Simulation summary

PBE+D3(BJ) predicts that a (111)-oriented surface of diamond (carbon) (16.5 Å film, hydrogen-capped) (remark: doubtful: it includes the strain energy of another functional's geometry) has a surface energy referenced to the bulk and molecular H$_2$ of -0.697 J m-2.